Be2Cu (Fd-3m): theory against experiment

Lattice constant a: calculated: GGA-PBE 6.005 Å; r²SCAN 5.962 Å | measured: 5.952 Å (cubic); 5.95 Å (Cu2Mg type (C15))